First-principles data

MnS6F2 (space group C2/m) / HSE12s (remark: not the ground state) / electron effective mass 1.03 m_e
InAuSb (space group F-43m) / r2SCAN-L / density of states within about 0.2 eV of the Fermi energy 0.569 states/eV per atom / ⟨vF⟩ 7.806 10⁵ m/s
IrRhGe4 (space group I41/amd), (110) surface, 4.2 Å film / r2SCAN+SOC / E_vac − EF 4.76 eV
AgHS (space group Aem2) / rVV10 / volume per atom 18.8 A^3/atom
yttrium niobate (YNbO4) (space group P2/c) / HSE / length of lattice vector a 5.096 Å / unit-cell parameter b 5.434 Å / unit-cell edge length c 5.294 Å
FeLa2LiO6 (space group R-3), point defect Ti_Li, 1 out of 4 / r²SCAN (remark: not the ground state) / length of lattice vector a 5.518 Å / unit-cell edge length c 13.25 Å / average bond length at the dopant site (6 nearest neighbors) 1.937 Å / atomic volume change ΔΩ/Ω0 3.877 %
NiMgSi (space group Pnma) / GGA-PBEsol / volume per atom 14.0 A^3/atom
In8CuAgNi2 (space group P422), (110) surface plane, 9.3-Å-thick slab / r²SCAN (remark: doubtful) / density of states within about 0.2 eV of the Fermi energy 0.528 states/eV per atom
CrMo8W2 (space group C2/m), (100) surface plane, 7.6-Å-thick slab / r2SCAN+rVV10 / E_vac − EF 4.35 eV
TiCdTeO6 (space group P312), neutral point defect O_i, simulation box of 27 atoms / HISS / calculated maximum gap around the Fermi energy 4.393 eV / calculated ε(lowest unoccupied) − ε(highest occupied) 4.393 eV
silver tetraiodozincate (Ag2ZnI4) (space group Pmn21), point defect Bi_Zn, 1 out of 4 / PBEsol+U / total spin moment ms of the cell 0.997 μB / maximum site-projected spin moment 0.360 μB
Zr2HfNaO6 (space group Cm) / r²SCAN / volume per atom 12.8 A^3/atom
HfZr2S6 (space group P-3m1), (11-20) surface, 4.7 Å film / HSE (remark: doubtful: the cells may differ in a second way, such as a distortion that only some of them made, so their differences needn't come from the stated change) / calculated bandgap energy 1.11 eV
ramsdellite titanium dioxide, point defect Pt_Ti, 1 out of 8 / MACE-MPA-0 (machine-learned potential) / energy of substitution 7.94 eV
Al5RhZr (space group P4/mmm), point defect Zn_Al (12-fold site), with 10% zinc / GGA-PBEsol / density of states within about 0.4 eV of the Fermi energy 0.272 states/eV per atom
Sn2AgLa8 (space group C2/m), (010) surface plane, 8.0-Å-thick slab / r²SCAN / density of states within about 0.2 eV of the Fermi energy 1.229 states/eV per atom
TiEuO3Cl (space group C2/m), (100) surface plane, 9.3-Å-thick slab / PBEsol+SOC / magnetization M 0.99 μ_B/atom
TbRh3B2 (space group P6/mmm), C substituting for B, 1 in 12 / PET-OMat-S (machine-learned potential) / energy of substitution 1.94 eV
Ca4GeSe5 (space group I4) / PET-OMAD-S (machine-learned potential) / volume per atom 24.8 A^3/atom
AgZrHfMg, slab model of the (110) surface, about 9 Å thick, with lithium in place of the outermost silver / LDA / density of states within about 0.2 eV of the Fermi energy 1.069 states/eV per atom
Ti6In2N (space group P-3m1), neutral In vacancy, 27-atom cell, from the pure elements / MACE-MPA-0 (machine-learned potential) / defect formation enthalpy ΔHf 3.23 eV
CaPd4In2Sn (space group R-3m), Ge substituting for Sn, 14.3% Ge / HSE / density of states within about 0.4 eV of the Fermi energy 0.268 states/eV per atom
Al2Fe3B2 (space group Cmmm), (100) surface plane, 5.8-Å-thick slab / GGA-PBEsol / magnetization M 0.47 μ_B/atom
PdRb2H2 (space group I4/mmm), (001) surface plane, 6.3-Å-thick slab / HSE06+BSE / ground-state direct-exciton binding energy 0.848 eV / spectral position of the lowest-energy bright exciton 0.886 eV